First-principles data

wurtzite aluminium nitride in P6₃mc, #186, Be_Al–Ti_Al pair, charge 0, atom: N with 1 Ti at 1.88 Å, 2 Al at 1.89 Å and 1 Be at 1.93 Å, 1.9 Å from the defect
functional: r2SCAN
ground-state q_Bader(N): -2.05 e
defect-induced change in the Bader charge on nitrogen: 0.35 e